## Ti3Ta2V4WO20 [Cmmm], transition: Néel
r2SCAN+U fit to orders results
T_N^MF (total-energy mapping): 204 K
Weiss temperature θ from a fit to spin-configuration energies: 82 K
magnon bandwidth from energy mapping: 82 meV
magnon velocity vm by energy-mapping analysis: 6.7 km s⁻¹

## Ca2FeMo3O12 [I41/a, no. 88], transition: Néel
r2SCAN+U fit to orders results
T_N^MF (total-energy mapping): 6.0 K
Weiss temperature θ from a fit to spin-configuration energies: -7 K
magnon bandwidth from energy mapping: 1 meV
magnon velocity vm by energy-mapping analysis: 0.40 km s⁻¹